## Zr6PdPt (I4/mmm)
DFT-r2SCAN results
Zr 4d partial density of states at the Fermi level per eV per Zr atom: 0.75
Pd 4d partial density of states at the Fermi level per eV per Pd atom: 0.12
Pt 5d partial density of states at the Fermi level per eV per Pt atom: 0.17

## rhombohedral Zr2GeAs (R-3m, #166)
DFT-r2SCAN results
absorptive part of the interband relative permittivity at 0.5 eV: 9.4
absorptive part of the interband relative permittivity at 0.75 eV: 8.0
absorptive part of the interband relative permittivity at 1 eV: 8.0
absorptive part of the interband relative permittivity at 1.25 eV: 10
absorptive part of the interband relative permittivity at 1.5 eV: 11
absorptive part of the interband relative permittivity at 2 eV: 17